Computed values

r2SCAN predicts that CoHfNiSi₂ in #119 (remark: doubtful: it includes the strain energy of another functional's geometry) has a configurational energy (P4/nmm ordering taken as zero) of 30.18 meV per atom. PET-OMat-S (machine-learned potential) gives BrClTi in #216 a configurational energy (P4/nmm ordering taken as zero) of -4.279 meV per atom. PBE gives AuPd in #139 a configurational energy (P4/nmm ordering taken as zero) of -17.30 meV per atom. MACE-MPA-0 (machine-learned potential) predicts that GeO₂Sn in #74 (remark: doubtful: it includes the strain energy of another functional's geometry) has a configurational energy (P4/nmm ordering taken as zero) of -15.28 meV per atom. PBEsol gives Ca2TeSe in P4mm (P4mm order with 50% unlike pairs) a configurational energy (P4/nmm ordering taken as zero) of 8.772 meV per atom. PBE predicts that YInN2 in P4/mmm has a configurational energy (P4/nmm ordering taken as zero) of 41.38 meV per atom. PBE gives AuGaTe₂ in #65 (P4/mmm order with 67% unlike pairs) (remark: doubtful) a configurational energy (P4/nmm ordering taken as zero) of -3.150 meV per atom. LDA gives CNNb₂ in #139 (remark: doubtful: it includes the strain energy of another functional's geometry) a configurational energy (P4/nmm ordering taken as zero) of -5.903 meV per atom. PET-OMAD-S (machine-learned potential) gives Ag₂BrI in #44 a configurational energy (P4/nmm ordering taken as zero) of -0.274 meV per atom.